DFT results

TaNb<sub>2</sub>VN<sub>4</sub> (space group P3m1, No. 156) was studied in optPBE-vdW, where its D(E) averaged from about 0.2 eV below to about 0.2 eV above E<sub>F</sub> equals 0.130 states/eV per atom. A (001) film of ZrPdIn2 (about 10 Å thick (on the ordered crystal's own axes), with Tl for the outermost In) was studied in hybrid DFT (HSE06), where its calculated bandgap energy equals 0.00 eV. CrRu2 (space group P63/mmc) was studied in DFT (r2SCAN) (remark: doubtful: it includes the strain energy of another functional's geometry), where its ΔH<sub>f</sub> equals 0.17 eV per atom. The (100) facet of RbICl (space group P-1, No. 2) (9.1-Å-thick slab) was studied in hybrid DFT (HSE06), where its conduction band minimum below the vacuum level equals 3.10 eV. MoCS (space group Cmc2<sub>1</sub>, No. 36) was studied in DFT-PBEsol, where its volume per atom equals 11.5 A^3/atom. A neutral Cd vacancy in CdFe2O4 (space group I41/amd) (28-atom cell) was studied in BLYP, where its cell spin magnetic moment equals 0.004 μB and its largest on-site spin moment equals 3.553 μB. Within hybrid DFT (HSE06), Sc8Te11Se (space group C2) is found to have an avg. distance from Te to its 4 NNs of 2.921 Å and an avg. distance from Se to its 4 NNs of 2.745 Å. Within HISS, the (100) facet of RbAgO<sub>2</sub> (space group Cmcm, No. 63) (7.0-Å-thick slab) is found to have a calculated bandgap energy of 2.90 eV. W<sub>2</sub>S<sub>3</sub>Te (space group R3m, No. 160) was studied in rev-vdW-DF2, where its VRH shear modulus G equals 38.04 GPa, its polycrystalline Young's modulus (Hill) equals 92.73 GPa, its C<sub>11</sub> equals 214.5 GPa, its C<sub>12</sub> equals 44.53 GPa, its C<sub>13</sub> equals 14.18 GPa and its C<sub>33</sub> equals 48.53 GPa. Within hybrid DFT (HSE06), arsenic substituting for sulfur (next to 1 Sb) in Rb<sub>2</sub>Ba<sub>3</sub>Cu<sub>2</sub>Sb<sub>2</sub>S<sub>10</sub> (space group P-1, No. 2) (1 of 20 replaced) is found to have a calculated largest eigenvalue gap in the neighborhood of the Fermi level of 0.903 eV, a calculated HOMO-LUMO energy gap ΔE<sub>HL</sub> of 0.903 eV, a cell spin magnetic moment of 1 μB and a largest on-site spin moment of 0.443 μB. Within hybrid DFT (HSE06), Pb<sub>2</sub>TeS (space group Pmmm, No. 47) is found to have a calculated bandgap energy of 0.67 eV. The (11-20) surface of Pt2Zn4AlSi (space group P-6m2) (10.4 Å film) was studied in hybrid DFT (HSE06) (remark: doubtful: it includes the strain energy of another functional's geometry), where its surface formation energy equals 1.30 J/m2. A neutral iron-on-sulfur antisite defect in eldfellite (NaFeS<sub>2</sub>O<sub>8</sub>) (calculated in a cell of 36 atoms) was studied in DFT-PBEsol (remark: not the ground state), where its cell spin magnetic moment equals 17 μB and its largest on-site spin moment equals 3.840 μB. Within DFT-PBEsol, a neutral Au vacancy in CoAuAgSn2 (space group P3m1) (30-atom cell, from the pure elements) is found to have a ΔE<sub>f</sub> of 0.76 eV. Within DFT (r2SCAN), Sc5Ag4Zn (space group P4/mmm) is found to have a calculated bandgap energy of 0.00 eV. Within r²SCAN+SOC, hafnium substituting for zirconium in ZrIrPt<sub>2</sub> (space group P4/mmm, No. 123) (1 of 8 replaced) is found to have a D(E) averaged from about 0.4 eV below to about 0.4 eV above E<sub>F</sub> of 0.518 states/eV per atom. In substituting for Al in MnAl (space group P4/mmm) (1 in 16) was studied in SevenNet-l3i5 (machine-learned potential), where its energy of substitution equals 1.18 eV. Pt<sub>5</sub>Se<sub>9</sub>Te (space group Cm, No. 8) was studied in r²SCAN+D3(BJ), where its mean layer spacing equals 5.210 Å. The (010) facet of Sc<sub>2</sub>GaAlN<sub>4</sub> (space group C2/m, No. 12) (6.1-Å-thick slab) was studied in EV93, where its E<sub>vac</sub> − E<sub>VBM</sub> equals 3.48 eV. The (010) facet of MnFe<sub>3</sub>Co<sub>2</sub> (space group Cmmm, No. 65) (11.9-Å-thick slab) was studied in DFT-PBEsol, where its surface formation energy equals 2.79 J/m2. A (11-20) film of Y3C (about 7 Å thick, with Lu for the outermost Y) was studied in HISS+SOC, where its D(E) averaged from about 0.2 eV below to about 0.2 eV above E<sub>F</sub> equals 0.495 states/eV per atom. Within PET-MAD-S 1.6 (machine-learned potential), phosphorus substituting for sulfur in Pb<sub>2</sub>SnSTe<sub>2</sub> (space group P-3m1, No. 164) (1 of 4 replaced) is found to have an energy of substitution of 1.41 eV. The (001) facet of NiBi<sub>2</sub>O<sub>6</sub> (space group P4<sub>2</sub>/mnm, No. 136) (4.9-Å-thick slab) was studied in PBEsol+SOC, where its work function Φ equals 5.26 eV. Within hybrid DFT (HSE06), a (101) film of LaPdBi2 (about 8 Å thick (on the ordered crystal's own axes), with Sb for the outermost Bi) is found to have a work function Φ of 4.32 eV. The (10-10) facet of La<sub>3</sub>CoGa<sub>3</sub>Ge<sub>2</sub> (space group P-62m, No. 189) (18.6-Å-thick slab) was studied in SOGGA, where its calculated bandgap energy equals 0.00 eV. A neutral molybdenum-on-niobium antisite defect (site 1 of 2) in TaNb<sub>2</sub>MoCo<sub>12</sub> (space group I4mm, No. 107) (calculated in a cell of 32 atoms) was studied in hybrid DFT (HSE06), where its D(E) averaged from about 0.4 eV below to about 0.4 eV above E<sub>F</sub> equals 0.517 states/eV per atom. The (100) facet of SrPt<sub>2</sub>GaAl (space group I-4m2, No. 119) (4.2-Å-thick slab) was studied in hybrid DFT (HSE06), where its calculated bandgap energy equals 0.00 eV. Within hybrid DFT (HSE06), a film, in (110) orientation, of Ba<sub>2</sub>AuSb (film thickness ~12 Å, plane indexed on the ordered lattice) is found to have a calculated E<sub>g</sub>^dir of 0.968 eV. Hf3ZrN2 (space group P-3m1) was studied in vdW-DF-C09, where its D(E) averaged from about 0.4 eV below to about 0.4 eV above E<sub>F</sub> equals 0.678 states/eV per atom. Sc<sub>3</sub>SiC (space group Pm-3m, No. 221) was studied in HSE12, where its bulk modulus B<sub>0</sub> equals 119 GPa. Within WC, BaIr<sub>2</sub>Ga<sub>3</sub> (space group Cmcm, No. 63) is found to have a D(E) averaged from about 0.4 eV below to about 0.4 eV above E<sub>F</sub> of 0.432 states/eV per atom. The (100) facet of CeRh<sub>2</sub>Ge<sub>2</sub> (space group I4/mmm, No. 139) (4.1-Å-thick slab) was studied in DFT (LDA) (remark: doubtful: it includes the strain energy of another functional's geometry), where its surface formation energy equals 1.69 J/m2.